Calculated properties

r²SCAN+rVV10 gives the reaction O-InMe(dmp)* + O3 → O-In(dmp)(OOOMe)* (oxidant's insertion; following O-H* + InMe2(dmp) → O-InMe(dmp)* + CH4; the grafted In is bonded to one O of the surface; dmp = 3-dimethylaminopropyl) on α-cristobalite SiO2(101) with 4.9 single silanols per nm² (1.63 nm² cell) (remark: not checked against measurements; an electron probably moves on adsorption; the surface has already gained unpaired spins) a precursor-state adsorption energy before reaction (negative = bound) of -0.81 eV.

r²SCAN+rVV10 gives the reaction Si-H* + Ti(C5Me5)(OMe)3 → Si-Ti(C5Me5)(OMe)2* + MeOH (ligand exchange on a hydrogen-ended surface) on Si(100)-(2×1) with a monolayer of hydrogen (one H on every dimerized Si) (A_cell = 1.18 nm²) (remark: not checked against measurements) an energy of adsorption of the unreacted species (exothermic taken as negative) of -0.73 eV, a reaction energy after byproduct desorption, relative to the separated reactants of 0.65 eV, a reaction energy ΔE at the best site sampled, with reactants and products at infinite separation of 0.40 eV, an energy change on going from infinitely separated reactants to surface-bound products, before any desorb of 0.43 eV and an energy required to desorb the gaseous product of 0.23 eV.